pristine (1̄11) facet of m-HfO₂, C atom (bonded to H and 2 C) of intact adsorbed hexafluoroacetylacetone (enol), coverage 0.76 per nm²; HSE06 ΔSCF on r²SCAN+rVV10 geometries (remark: not checked against measurements; at best metastable, as a reacted form is lower); C 1s core-level shift relative to C bonded to H and 2 C in gas-phase Hhfac -2.07 eV
(101) face of alpha-cristobalite SiO₂ carrying 4.9 hydroxyls per square nanometre as single silanols, C atom (in C8H8O2Ru; bonded to O and Ru; one of 2 alike) of the adsorbed product of the step Ru(chd)(CO)3 → Ru(chd)(CO)2* + CO (chd = 1,3-cyclohexadiene), coverage 0.61 per nm²; r²SCAN ΔSCF on r²SCAN+rVV10 geometries (remark: not checked against measurements; the product may have lower forms); core-level C 1s binding-energy shift (relative to C bonded to O and Ru in gaseous Ru(chd)(CO)3) -1.00 eV; initial-state part of the C 1s shift (relative to C bonded to O and Ru in gaseous Ru(chd)(CO)3) -0.23 eV; final-state (screening) part of the C 1s shift (relative to C bonded to O and Ru in gaseous Ru(chd)(CO)3) -0.77 eV